Q: What does GGA-PBEsol give for NbWCN in I41md?
A: The ΔEf is -0.42 eV per atom.